Calculated properties

* amorphous SiO2 with a surface OH density of 4.1 nm⁻², gain peak (mostly the Si-O stretch of O bonded to Hf and Si) in the infrared difference spectrum (after less before, reacting groups only, field normal to the surface, 20 cm-1 line width) of the step O-H* + (O)2Hf(NEtMe)2* → (O)3Hf(NEtMe)* + HNEtMe (earlier: Hf(NEtMe)4 binds at O-H and loses NEtMe as HNEtMe, then the grafted group loses NEtMe as HNEtMe to another O-H), A_cell = 1.5 nm²: r2SCAN+rVV10 (remark: such values missed their lab check in r2SCAN+rVV10; one small patch, and a learned potential made the glass; the product may have lower forms) harmonic wavenumber 1081 cm-1
* diamond cubic Si in Fd-3m, Ga on Si's site next to Te on Si's site, in its lowest form at each charge: HSE06 transition level above the valence band top at a hydrostatic volume change of -1.5% (+1/0) 1.064 eV, transition level above the valence band top at a hydrostatic volume change of +1.5% (+1/0) 1.095 eV, transition level above the valence band top at -1% strain under uniaxial stress along [110] in the most favourable orientation (+1/0) 0.984 eV, transition level above the valence band top at +1% strain under uniaxial stress along [110] in the most favourable orientation (+1/0) 1.017 eV
* excess helium atom in a-TaN, in one cell, at the most stable site, with nearby atoms N 2.36, N 2.40, N 2.48, N 2.53, N 2.57, N 2.63, Ta 2.81, Ta 2.81, Ta 2.89, Ta 3.00, Ta 3.08, Ta 3.13, Ta 3.22, Ta 3.36, Ta 3.36, Ta 3.37 Å away: r²SCAN (remark: a learned potential made the glass) Bader charge of He -0.05 e, rough partial volume of He 1.6 Å³, largest displacement of a host atom (one of N) 0.05 Å
* a-InGaZnO (In:Ga:Zn = 1:2:1), O atom (bonded to 1 In, 2 Ga and 1 Zn; 2.75 Å from the defect) at an O vacancy (charge 0; the missing O was bonded to 1 In and 2 Ga; nearest metals Ga at 1.4 Å, Ga at 1.5 Å, In at 3.3 Å, In at 3.4 Å and Ga at 3.5 Å): HSE06 on r2SCAN geometries (remark: such values missed their lab check; a learned potential made the glass; includes a lasting rearrangement of the glass) quadrupole coupling C_Q of ¹⁷O 3.20 MHz
* polar orthorhombic (Pca21) ZrO2 with 12.5% Ce on the cation sites, the dopants filling adjacent cation planes in turn, normal to the a axis, relaxed lattice, Zr28Ce4O64 simulation cell: PBEsol (remark: not checked against measurements) mean optical permittivity 5.83
* Ir(100) + 10.2 Br/nm² (adsorbed on the bare surface), A = 1.18 nm² per surface cell: rev-vdW-DF2//r2SCAN+rVV10 (remark: r2SCAN+rVV10 missed its lab check on level shifts) work function 5.31 eV, change in work function from the unmodified surface -0.50 eV
* InGaZnO4 in a low-density amorphous state at 5.24 g/cm³, O atom (bonded to 3 In and 1 Zn; 2.56 Å from the defect) at an O vacancy with one H 2.6 Å away (charge -1; as H on metal; the missing O was bonded to 2 In and 2 Zn; the metals nearest to the vacant site are In at 1.6 Å, In at 2.0 Å, Zn at 2.2 Å, Zn at 2.3 Å and Ga at 3.4 Å): r²SCAN (remark: not checked against measurements; a learned potential made the glass; metals trap two of the electrons, and in HSE06 such forms are almost never as stable as charge +1; without the cell's charged background, about 0.2 eV higher per unit of positive charge; with the core hole its sign may differ) initial-state O 1s binding-energy shift (relative to its element's mean in the defect-free film) -0.25 eV, initial-state O 1s binding-energy shift (relative to the same atom without the defect) -0.09 eV
* GaN (gallium nitride), Os_Ga defect, charge +3, spin 1, about C3v symmetry, nucleus: Ga with 4 N at 1.91 to 2.07 Å, 3.27 Å from the atom with the most spin, mean of 6 alike: r2SCAN on HSE06 geometries (remark: the isotropic part lacks core polarization; in a test radical the isotropic part was over 25% off the all-electron value) isotropic ⁶⁹Ga hyperfine coupling a 20.2 MHz, axial ⁶⁹Ga hyperfine coupling b (A∥ = a + 2b) 3.83 MHz
* clean alpha-Al2O3 (1-102), ordered monolayer of the amine C6H7N (R-NH2 → RNH2*, R = phenyl), packing density 2.74 molecules/nm², 2 per supercell: BEEF-vdW on rev-vdW-DF2 geometries (remark: not checked against measurements) reaction energy per molecule (from the uncoated surface and the gas, negative if favourable) -1.51 eV
* MgO (magnesium oxide), nearest-neighbor B_Mg–Va_Mg pair, charge -1, Cs symmetry, local vibrational mode: the 4th highest of 4: r²SCAN (remark: may lie within the host's longitudinal optical band) share of the mode's kinetic energy (on the defect's B) 0.53, share of the mode's kinetic energy (on an O 1.46 Å from the defect's B) 0.13, share of the mode's kinetic energy (on an O 1.39 Å from the defect's B, the higher in share of 2 such) 0.07, share of the mode's kinetic energy (on an O 1.39 Å from the defect's B, the lower in share of 2 such) 0.07, angle of the motion from a ⟨111⟩ direction (for the defect's B) 6 degrees
* the aqueous cleavage of the Sn-O bond of Sn(CH3)(OH)2-OSn(OH)2CH3 (a cluster model of a tin-oxo resist) by HO2⁻ (keeping its O-O bond), 3 further explicit waters, etchant at 1 mol/L, a path on which the metal first binds the new group: ωB97M-V/SMD//B3LYP-D4 (remark: this method missed its lab check; a lower path may exist; the metal has fewer neighbors than in many solids, so may react far more easily than its film; the metal may hold too few waters; ωB97M-V's barriers on metals are below measured ones; forms with a further bridge, which can be much lower, were left out) gas-phase electronic part of the Gibbs energy barrier at 25 °C 11.2 kJ/mol, continuum solvation part of the Gibbs energy barrier at 25 °C 35.4 kJ/mol, zero-point part of the Gibbs energy barrier at 25 °C -16.3 kJ/mol, thermal enthalpy part of the Gibbs energy barrier at 25 °C -3.4 kJ/mol, entropic (-TΔS) part of the Gibbs energy barrier at 25 °C 8.1 kJ/mol
* bare Re(0001) surface, ordered monolayer of the amine C18H39N (R-NH2 → RNH2*, R = octadecyl), packing density 3.81 molecules/nm², 1 per supercell: r2SCAN+rVV10 on rev-vdW-DF2 geometries (remark: this kind of calculation missed its lab check; such changes were mostly too negative) change in work function on coating -2.75 eV
* zinc-blende InP in F-43m, interstitial In, net spin 1 μB at charge +2 and 0 μB at charge +1: DD-r2SCAN (remark: such values missed their lab check) vertical emission energy if radiative (electron capture at charge +2) 0.42 eV, vertical photoionization energy (electron release from charge +1) 0.79 eV, vertical emission energy if radiative (hole capture at charge +1) 0.69 eV, vertical photoionization energy (hole release from charge +2) 1.06 eV
* reaction MoOCl4(g) + 4/3 Al(CH3)3(g) → Mo(s) + 4/3 AlCl3(g) + CO(g) + 3/2 H2(g) + 3 CH3(g): ωB97M(2) with measured sublimation enthalpies (remark: the same calculation in ωB97M-V missed its lab check) reaction enthalpy at 298 K 2.33 eV
* bulk YF3 in Pnma, etch reaction YF3(s) + 2 HI(g) → YFI2(g) + 2 HF(g): r2SCAN+rVV10 overall reaction energy per atom removed 4.92 eV
* three-step thermal ALD process for NiAl on the Al/Ni-terminated (110) surface of NiAl with Ni(Me-amd)2, Al(CH3)3 and H2 dosed in that order, doses: 10 Pa for 2 s then 100 Pa for 10 s then 100 Pa for 10 s, with 5 s purges, Me-amd: N,N'-dimethylacetamidinate: a mean-field microkinetic model on rev-vdW-DF2 (worse than guessing on published processes) (remark: this model missed its lab check; growth from the precursor alone may be false; the precursor already loosens a ligand as it lands; the model has no sink for the precursor's carbon, so any that stays limits growth; self-limited growth, off the film's composition, with solid C favoured; not yet steady) net Ni growth per cycle (100 °C) 3.6 atoms/nm²